Simulation summary

1T-platinum disulfide, -2.4% biaxial strain parallel to (0001) by GFN1-xTB (tight binding) => wavenumber of the lowest-lying optical phonon at the Brillouin zone centre (negative if imaginary) -312.6 1/cm
ordered InAs0.5P0.5 in No. 115, -1% [001] uniaxial strain by GFN1-xTB (tight binding) => wavenumber of the lowest-lying optical phonon at the Brillouin zone centre (negative if imaginary) 32.12 1/cm
hcp hafnium in No. 194 by DFT (PBEsol) => wavenumber of the lowest-lying optical phonon at the Brillouin zone centre (negative if imaginary) 77.98 1/cm
YInN2 in No. 166 by DFT (PBEsol) => wavenumber of the lowest-lying optical phonon at the Brillouin zone centre (negative if imaginary) 108.5 1/cm, average electronic part of the relative permittivity 8.826, zero-frequency electronic refractive index (directional average) 2.971
GaAlN2 in R3m by PBE+D3(BJ) => wavenumber of the lowest-lying optical phonon at the Brillouin zone centre (negative if imaginary) 180.5 1/cm
WMoS2Se2 in No. 187, +1% biaxial strain parallel to (0001) by PBE+D3(BJ) => wavenumber of the lowest-lying optical phonon at the Brillouin zone centre (negative if imaginary) 31.56 1/cm
tungsten disulfide (WS2), sheet, -1% in-plane biaxial strain by PET-MAD-S 1.6 (machine-learned potential) => wavenumber of the lowest-lying optical phonon at the Brillouin zone centre (negative if imaginary) 262.8 1/cm
Al5PAs3Sb in No. 8 by PET-MAD-S 1.6 (machine-learned potential) => wavenumber of the lowest-lying optical phonon at the Brillouin zone centre (negative if imaginary) 69.55 1/cm